DFT results

Compound, Symmetry, System, Method, Mean nearest-neighbour distance [Å], Ba-site bond length averaged over the 6 nearest neighbours [Å]
BaAl2ZrO6, "P-3m1, No. 164", cell parameters taken from PbAl2ZrO6, DFT (r2SCAN), 1.917, 2.553